formula	case	theory	remark	net Ir growth per cycle (200 °C) [atoms/nm²]	net Ir growth per cycle (300 °C) [atoms/nm²]
thermal ALD cycle IrF₆ / purge / CH₃OH / purge for Ir on Ir(211)	doses: 10 Pa for 2 s then 100 Pa for 10 s, with 5 s purges	a mean-field microkinetic model on optB88-vdW//rev-vdW-DF2 (worse than guessing on published processes)	this model missed its lab check; every site acts as a step edge in the model; etching; that may be false, as this functional puts deposition too far uphill	-4.2	-9300